Calculations on the first transition state in the aqueous cleavage of the Si-N bond of Si(SiH3)3-NHSiH3 (a cluster model of silicon-rich nitride) by OH⁻ (3 further explicit waters, etchant at 1 mol/L, associative path; at this point: Si-O forms) with ωB97M-V/SMD//B3LYP-D4 yield a Si-N Wiberg bond order (bond to the leaving group) of 0.80, an intrinsic atomic orbital charge on the central Si of 0.53 e, an intrinsic atomic orbital charge on the leaving N of -1.15 e and a Si-O Wiberg bond order (forming bond) of 0.15.